| Crystal | Space group | Functional | Result |
|---|---|---|---|
| γ0-ZnLi2SiO4 | - | HSE | theoretical direct band gap 5.85 eV; theoretical energy gap including spin-orbit interaction 5.84 eV |
| LaBiS | P4/nmm | r²SCAN+rVV10 | CIELAB lightness 72; redness (a*) -3; b* (CIELAB color) 13; chroma (C*_ab) 13 |